First-principles data

Cl substituting for N (3-fold site) in BaHf3N4 (P63/mmc) (1 in 24) was studied in HSE06 hybrid DFT (remark: doubtful: it includes the strain energy of another functional's geometry), where its ΔE_sub equals 1.97 eV.
The (100) surface of CaZn₂GaAl (Imm2, orthorhombic) (12.2 Å thin film) was studied in HSE06 hybrid DFT, where its workfunction equals 3.98 eV.
Within HSE06 hybrid DFT, Sc2PAs (R-3m) is found to have a calculated energy band gap of 0.00 eV.
Within r2SCAN meta-GGA, VPd₃Te₈ (C2/m, monoclinic) (remark: not the ground state) is found to have a N(E) within ~0.4 eV of EF of 0.517 states/eV per atom, a spin polarization ratio near the Fermi energy of 22.55 % and a highest spin moment of any atom of 2.088 μ_B.
Zr₂InAl (I4/mmm, tetragonal) was studied in r²SCAN+rVV10, where its N(E) within ~0.4 eV of EF equals 0.614 states/eV per atom.
Zr₃PAs (Cmcm, orthorhombic) was studied in PET-OMat-S (machine-learned potential), where its formation energy from the elements equals -0.99 eV atom⁻¹.
The (0001) surface of Co₄Ni₃ (P6₃/m, hexagonal) (5.9 Å thin film) was studied in r2SCAN meta-GGA, where its mean distance to the closest neighbouring atom equals 2.412 Å, its slab thickness d between the centres of the outermost atoms equals 3.941 Å and its shortest nearest-neighbor distance equals 2.398 Å.
Within SevenNet-l3i5 (machine-learned potential), Ru2CoNi2Al5 (P4/mmm) is found to have a bulk modulus B of 188 GPa.